Simulation summary

r2SCAN run on silver plumbite (Ag₂PbO₂) [No. 15] finished: formation energy = -0.6 eV per atom
r2SCAN run on MgSiO3 [P-1] finished: formation energy = -3.0 eV per atom [experiment: MgSiO3 (enstatite, Pbca): formation enthalpy -1546.8 kJ/mol (298 K)]
r2SCAN run on OsIr₃Al₅ [No. 107] finished: formation energy = -0.9 eV per atom
r2SCAN run on BaTaReO3(PO4)2 [R3] finished: formation energy = -2.6 eV per atom
r²SCAN+rVV10 run on LiMg₃InTe₅ [No. 1] finished: formation energy = -0.9 eV per atom
r²SCAN+rVV10 run on potassium auride (KAu) [No. 221] finished: formation energy = -0.2 eV per atom
r²SCAN+rVV10 run on LaPt₂Ga₄ [No. 139] finished: formation energy = -0.7 eV per atom
r²SCAN+rVV10 run on Ir₂SbAsS₂ [No. 146] finished: formation energy = -0.6 eV per atom
r2SCAN run on Th₄Co₅AlSi₁₄ [No. 79] finished: formation energy = -0.5 eV per atom
BEEF-vdW run on ZnAl3GeN5 [Cm] finished: formation energy = -0.9 eV per atom
r2SCAN run on Zr₂₇CuC₂₆ [No. 225], no spin finished: formation energy = -0.9 eV per atom
r2SCAN run on Gd2O2(CO3) [Pnma] finished: formation energy = -3.0 eV per atom